Relaxed structures from a DFT study of the gas-phase ligand exchange ZrHF3 + SiH4 → ZrH2F2 + SiH3F

They can include metastable forms and fragments. Learned potentials proposed many of the starting structures.

The products' complex (3 F, 5 H, 1 Si and 1 Zr atoms, singlet), relaxed in ωB97X-D3(BJ):
10
pbc="F F F"
Zr 0.749 0.866 1.228
F 2.313 1.146 0.186
F -0.269 0.537 -0.863
F 1.279 0.915 3.046
H -0.462 2.268 1.183
Si -0.815 -0.946 -1.361
H -1.252 -0.69 -2.751
H -1.948 -1.325 -0.499
H 0.087 -0.884 1.147
H 0.318 -1.886 -1.315
